At the PBE0-D3(BJ) level, the gas-phase reaction Ni(CO)3(thf) → Ni(CO)2(thf) + CO (thf: tetrahydrofuran) (remark: this method missed its lab check) shows a ΔH_diss(298 K) of the bond of 107.6 kJ/mol and a ΔrS(298 K, 1 bar) of 144 J/(mol K).
According to CCSD(T)//PBE0-D3(BJ), the gas-phase reaction SnCpCl3 → SnCpCl2 + Cl has a ΔH_diss(298 K) of the bond of 351.5 kJ/mol.
At the ωB97M-V//PBE0-D3(BJ) level, the gas-phase reaction SnH3(NEtMe) → SnH3 + NEtMe (remark: not checked against measurements) shows a ΔH_diss(298 K) of the bond of 247.2 kJ/mol, a G(products) − G(reactants) at 298 K and 1 bar of 196 kJ/mol, a G(products) − G(reactants) at 500 K and 1 bar of 161 kJ/mol and a G(products) − G(reactants) at 700 K and 1 bar of 128 kJ/mol.
According to r2SCAN-D4//PBE0-D3(BJ), the gas-phase reaction As(SiMe3)3 → As(SiMe3)2 + SiMe3 has a ΔH_diss(298 K) of the bond of 284.9 kJ/mol.
At the ωB97M-V//PBE0-D3(BJ) level, the gas-phase reaction SiCl4(thf) → SiCl4 + THF (thf: tetrahydrofuran) (remark: not checked against measurements; a ligand is only loosely held) shows a ΔH_diss(298 K) of the bond of 15.7 kJ/mol, a G(products) − G(reactants) at 298 K and 1 bar of -25 kJ/mol, a G(products) − G(reactants) at 500 K and 1 bar of -56 kJ/mol and a G(products) − G(reactants) at 700 K and 1 bar of -87 kJ/mol.
At the ωB97M(2)//PBE0-D3(BJ) level, the gas-phase reaction InH2(NEt2) → InH(NEt2) + H (remark: not checked against measurements) shows a ΔH_diss(298 K) of the bond of 300.9 kJ/mol.
At the ωB97M(2)//PBE0-D3(BJ) level, the gas-phase reaction Hf(NMe2)4(NCMe) → Hf(NMe2)4 + MeCN (NCMe: acetonitrile) (remark: not checked against measurements) shows a ΔH_diss(298 K) of the bond of 29.0 kJ/mol.
According to CCSD(T)//PBE0-D3(BJ), the gas-phase reaction BiH2(NH2) → BiH2 + NH2 (remark: not checked against measurements) has a ΔH_diss(298 K) of the bond of 213.0 kJ/mol.
At the PBE0-D3(BJ) level, the gas-phase reaction AlH2(NH2) → AlH2 + NH2 (remark: not checked against measurements) shows a ΔH_diss(298 K) of the bond of 438.8 kJ/mol and a ΔrS(298 K, 1 bar) of 157 J/(mol K).
At the ωB97M-V//PBE0-D3(BJ) level, the gas-phase reaction BiH2Cl → BiH2 + Cl (remark: not checked against measurements) shows a ΔH_diss(298 K) of the bond of 296.5 kJ/mol, a G(products) − G(reactants) at 298 K and 1 bar of 261 kJ/mol, a G(products) − G(reactants) at 500 K and 1 bar of 236 kJ/mol and a G(products) − G(reactants) at 700 K and 1 bar of 212 kJ/mol.
According to ωB97M(2)//PBE0-D3(BJ), the gas-phase reaction BF2Cl → BF2 + Cl (remark: not checked against measurements) has a ΔH_diss(298 K) of the bond of 510.0 kJ/mol.
According to ωB97M-V//PBE0-D3(BJ), the gas-phase reaction GeH2Et2 → GeHEt2 + H has a ΔH_diss(298 K) of the bond of 353.6 kJ/mol, a G(products) − G(reactants) at 298 K and 1 bar of 316 kJ/mol, a G(products) − G(reactants) at 500 K and 1 bar of 291 kJ/mol and a G(products) − G(reactants) at 700 K and 1 bar of 264 kJ/mol.
At the ωB97M(2)//PBE0-D3(BJ) level, the gas-phase reaction InMe3(NCMe) → InMe3 + MeCN (NCMe: acetonitrile) (remark: this method missed its lab check) shows a ΔH_diss(298 K) of the bond of 43.6 kJ/mol.
According to PBE0-D3(BJ), the gas-phase reaction VCl3(SH) → VCl3 + SH (remark: not checked against measurements) has a ΔH_diss(298 K) of the bond of 219.4 kJ/mol and a ΔrS(298 K, 1 bar) of 147 J/(mol K).
At the ωB97M(2)//PBE0-D3(BJ) level, the gas-phase reaction Sn(iPr)(NMe2)3 → Sn(iPr)(NMe2)2 + NMe2 (remark: not checked against measurements) shows a ΔH_diss(298 K) of the bond of 255.0 kJ/mol.
According to r2SCAN-D4//PBE0-D3(BJ), the gas-phase reaction AsH2(SiH3) → AsH2 + SiH3 has a ΔH_diss(298 K) of the bond of 258.1 kJ/mol.
According to CCSD(T)//PBE0-D3(BJ), the gas-phase reaction CuCp(PMe3) → CuCp + PMe3 has a ΔH_diss(298 K) of the bond of 231.6 kJ/mol.
At the PBE0-D3(BJ) level, the gas-phase reaction Be(OiPr)2 → Be(OiPr) + OiPr (remark: not checked against measurements) shows a ΔH_diss(298 K) of the bond of 491.6 kJ/mol and a ΔrS(298 K, 1 bar) of 173 J/(mol K).
According to r2SCAN-D4//PBE0-D3(BJ), the gas-phase reaction LaCp2Me → LaCp2 + Me (remark: not checked against measurements) has a ΔH_diss(298 K) of the bond of 240.8 kJ/mol.
At the ωB97M(2)//PBE0-D3(BJ) level, the gas-phase reaction Pt(PF3)3 → Pt(PF3)2 + PF3 (remark: not checked against measurements) shows a ΔH_diss(298 K) of the bond of 133.0 kJ/mol.
According to ωB97M(2)//PBE0-D3(BJ), the gas-phase reaction TaMeF4 → TaF4 + Me has a ΔH_diss(298 K) of the bond of 295.2 kJ/mol.
At the ωB97M-V//PBE0-D3(BJ) level, the gas-phase reaction Zn(NMe2)(OH) → Zn(OH) + NMe2 (remark: not checked against measurements) shows a ΔH_diss(298 K) of the bond of 279.9 kJ/mol, a G(products) − G(reactants) at 298 K and 1 bar of 230 kJ/mol, a G(products) − G(reactants) at 500 K and 1 bar of 196 kJ/mol and a G(products) − G(reactants) at 700 K and 1 bar of 163 kJ/mol.
At the ωB97M(2)//PBE0-D3(BJ) level, the gas-phase reaction Ti(C5Me5)(OEt)3 → Ti(C5Me5)(OEt)2 + OEt (remark: not checked against measurements) shows a ΔH_diss(298 K) of the bond of 374.6 kJ/mol.
At the r2SCAN-D4//PBE0-D3(BJ) level, the gas-phase reaction GeH3(NEtMe) → GeH2(NEtMe) + H shows a ΔH_diss(298 K) of the bond of 312.8 kJ/mol.